DFT results

- SnRuBa2O6 [Fm-3m], neutral Sn interstitial, 30-atom cell: DFT (PBEsol) maximum host-atom displacement 1.429 angstrom
- Zn2NbTi [P4/mmm], neutral interstitial H, 32-atom cell: r2SCAN meta-GGA maximum host-atom displacement 0.078 angstrom
- Ba3Ge2Te6 [I4/mmm], neutral interstitial N, 33-atom cell: DFT (PBEsol) maximum host-atom displacement 1.032 angstrom
- V2PtSe6 [C2/m], neutral vanadium interstitial, 27-atom cell: r²SCAN+D3(BJ) maximum host-atom displacement 0.143 angstrom
- Sn2Zn2Sr3 [Immm], neutral Sn interstitial, 35-atom cell: r2SCAN meta-GGA maximum host-atom displacement 2.986 angstrom
- CoLiRb2Cl6 [P-3m1], neutral interstitial O, 30-atom cell: r2SCAN meta-GGA maximum host-atom displacement 0.848 angstrom
- AuTi2 [I4/mmm], neutral interstitial H, 27-atom cell: r2SCAN meta-GGA maximum host-atom displacement 0.252 angstrom
- TaBa5N4F2 [Amm2], neutral N interstitial, 36-atom cell: r2SCAN meta-GGA maximum host-atom displacement 3.242 angstrom
- USiSe [I4/mmm], neutral Se interstitial, 30-atom cell: DFT (PBEsol) maximum host-atom displacement 2.573 angstrom
- AlPS4 [C2/m], neutral S vacancy (1-fold site), 48-atom cell: r²SCAN+D3(BJ) maximum host-atom displacement 0.288 angstrom
- GaCuTa4 [P4/mcc], neutral interstitial O, 24-atom cell: r2SCAN meta-GGA maximum host-atom displacement 0.187 angstrom
- MnSb4Se7 [C2/m], neutral interstitial Cu, 36-atom cell: r2SCAN meta-GGA (remark: not the ground state) maximum host-atom displacement 0.454 angstrom